Calculated properties

transition-state theory on rev-vdW-DF2//r²SCAN+rVV10 gives the reaction O-[C3H9Si]* + Hf(OtBu)4 → O-Hf(OtBu)3* + [C3H9Si]OtBu (Hf(OtBu)4 = tetrakis(tert-butoxo)hafnium) at a full inhibitor layer of (dimethylamino)trimethylsilane (bound by SiMe3(NMe2) + H* → SiC3H9* + C2H7N; 2.5 per nm²) on a-HfO2 (6.7 OH/nm²) (1.19 nm² cell, gas at 10 Pa) (remark: not checked against measurements; crowded by its periodic images; one patch of a glass that a learned potential made; with estimated vibrations) a log10 of the site-normalized net reaction rate in s⁻¹ at 150 °C, with competing channels neglected of -23.5, a log10 of the site-normalized net reaction rate in s⁻¹ at 250 °C, with competing channels neglected of -20.3 and a log10 of the site-normalized net reaction rate in s⁻¹ at 350 °C, with competing channels neglected of -18.1.